DFT results

Formula	Theory	Thermodynamic trap depth for the first electron [eV]	Defect relaxation energy for the first captured electron [eV]	Binding energy E_bind [eV]
threefold-coordinated oxygen vacancy adjacent to Zr and Al in polar HfO2 at Δμ(O) = −4.4 eV	DFT-HSE06	1.99	1.16	1.25